First-principles data

[hybrid DFT (HSE06)] Ga₃Ti₅ (I4/mcm, tetragonal): theoretical band gap = 0.00 eV
[DFT (LDA)] barium trisulfide (BaS₃) (Aea2, orthorhombic), (100) face, 3.4 Å thick: IP = 4.30 eV
[DFT-PBEsol] Hf₃Cd₂MgN₆ (P31m, trigonal): theoretical band gap = 1.79 eV
[EV93] HfZnN₂ (R-3m, rhombohedral): theoretical lowest direct bandgap = 2.350 eV